Calculated properties

* electron-attachment-induced cleavage of vapor-phase GeH(SiH3) into neutral Ge(SiH3) and the atomic hydrogen anion: r2SCAN-D4//ωB97X-D3(BJ) (remark: not checked against measurements) thermochemical threshold at 0 K 2.14 eV
* molybdenum cluster (n = 3) on a monolayer MoS2 support, lowest-lying isomer found, unreacted with the support: r2SCAN+rVV10 (remark: this method missed its lab check; rests on an intact structure that is metastable against reacting with the surface; the flat form isn't level) adatom detachment energy (one atom, final state an isolated adatom) 2.41 eV
* breaking of the W-O bond in a cluster model of WO3, WO2(OH)-OWO2OH, on reaction with OH⁻ in the aqueous phase, hydrolysis reaction, 3 additional explicit waters, etchant concentration 1 mol/L: ωB97M-V/C-PCM//B3LYP-D4 (remark: this method missed its lab check; the change with temperature is unreliable; the metal has fewer neighbors than in many solids, so may react far more easily than its film; the metal may hold too few waters; ωB97M-V's barriers on metals are below measured ones; forms with a further bridge, which can be much lower, were left out) base-10 logarithm of the per-bond Eyring rate in s⁻¹ at 80 °C and an etchant concentration of 1 mol L⁻¹ 3.3
* monoclinic hafnium dioxide (P21/c), substitutional vanadium on the Hf site, total magnetic moment 1 μB for q = +2 and 0 μB for q = +1: DD-r2SCAN (remark: the same atoms are lower as another defect; the host also self-traps holes; such values missed their lab check) optical ionization energy (vertical) for hole detrapping from charge +2 2.15 eV
* gaseous BCl2(OiPr): PBE0-D3(BJ) molecular dipole 2.76 D, highest occupied molecular orbital (HOMO) energy -8.82 eV, calculated E_gap (HOMO-LUMO) 8.50 eV, zero-point vibrational energy (ZPVE) 278.4 kJ/mol, absolute entropy at 298 K (standard state) 388 J/(mol K), harmonic frequency of the mode with the highest IR intensity 1429 cm-1
* zinc- and tantalum-codoped wurtzite AlN, with 4.17% and 2.08% of cation sites occupied, respectively, stress-free, one Al45Zn2TaN48 SQS, most favourable unconstrained ferroelectric reversal path identified in a cell of 48 f.u.: r2SCAN+rVV10 (remark: not checked against measurements) transition-state energy for polarization switching, relative to the initial polar state 90.7 meV per formula unit
* ordered Hf0.5Zr0.5O2 (P21), substitutional Ga on the Hf site (Ga_Hf), ordered phase of the alloy: HSE06 (remark: the host's gap may be too narrow; not checked against measurements) (+1/-1) CTL above the VBM 1.22 eV, (+1/-1) CTL below the CBM 4.52 eV
* a-InGaZnO4 (cooling rate 3 K/ps), O atom (bonded to 2 In, 1 Ga and 1 Zn at 1.88 to 2.32 Å), non-defective cell, melt-quench realization 4: LAK on r2SCAN geometries (remark: such values missed their lab check; a learned potential made the glass; the sign means little, as η is near 1) ¹⁷O quadrupole coupling constant (C_Q) -3.07 MHz